Computed values

We ran r2SCAN-L on ZrSn4S2Se8 (Cm) (remark: doubtful: it includes the strain energy of another functional's geometry) and found that its energy of formation is -0.62 eV/atom.
When the neutral Vac_Zn defect (site 2 of 3) in Mg3Zn3S4Se2 (Cm) (36-atom cell, from the pure elements) is calculated with HSE06 hybrid DFT, the defect formation energy is 4.12 eV.
We ran DFT (PBEsol) on Ga2SeSTe (Cc) and found that its calculated band gap is 1.69 eV.
When a (100)-oriented HfTi2Ga2 surface (P4/mbm) (3.6 Å film) is calculated with rev-vdW-DF2, the work function is 4.29 eV.
When Mg2CdY3Cu3 (Amm2) is calculated with PET-MAD-S 1.6 (machine-learned potential), the volume is 21.1 Å³/atom.
When the (101) surface of HgGa2Po4 (I-42m) (11.0 Å film) is calculated with HISS+SOC, the ionization energy is 4.67 eV.
We ran DFT-LDA on In2Po5 (C2/m) (remark: doubtful: the gap is so narrow that the bands may be crossed or inverted) and found that its calculated smallest direct gap is 0.225 eV.
We ran r2SCAN+D3(BJ) on a neutral Sr vacancy in SrMgAgAl2 (Imm2) (25-atom cell, from the pure elements) and found that its defect formation energy is 3.50 eV.
When the Na_Mg defect in MgPt3O6 (Cmmm) (1 in 6) is calculated with r2SCAN+SOC (remark: doubtful: it includes the strain energy of another functional's geometry), the substitution energy is 2.36 eV.
When Ni substituting for Pd in Pd2B (Pnnm) (25% Ni) is calculated with r2SCAN+SOC, the density of states within about 0.4 eV of the Fermi level is 0.284 states/eV per atom.
When the (110) surface of RbLiZnO2 (C2/m) (12.7 Å film) is calculated with HSE06 hybrid DFT, the mean distance to the nearest neighbour is 2.042 Å, the distance between the film's outermost nuclei is 12.73 Å and the shortest distance between two atoms is 1.739 Å.
When the (100) surface of VNi8 (I4/mmm) (11.1 Å film) is calculated with r2SCAN meta-GGA (remark: doubtful), the net moment is 0.38 μB/atom.
When the (10-11) surface of In2Te3 (R-3c) (6.1 Å film) is calculated with HSE06 hybrid DFT, the calculated smallest direct gap is 1.527 eV. When bulk In2Te3 (F-43m) is measured, the smallest direct gap is 1.14 eV (298 K).
We ran HLE16 on a (10-10) thin film of Li3YAs2 (about 11 Å thick (on the ordered crystal's own axes), with Ag for the outermost Li) and found that its electron affinity is 4.72 eV.
When Fe3Pt2Ni3 (P4mm) is calculated with DFT (PBEsol), the lattice constant a is 3.621 Å and the lattice constant c is 7.355 Å.
We ran DFT-LDA on the neutral Co_Nb defect in NbCo4Cu (F-43m) (24-atom cell, from the pure elements) (remark: doubtful: it includes the strain energy of another functional's geometry) and found that its defect formation energy is 3.21 eV.